compound	symmetry	method	result
SrGa2P2	P2/m	DFT (r2SCAN)	computed Eg^dir 0.94 eV
CsNa5Se3	Cmcm	hybrid DFT (HSE06)	computed Eg^dir 2.90 eV; computed band gap including spin-orbit coupling 2.82 eV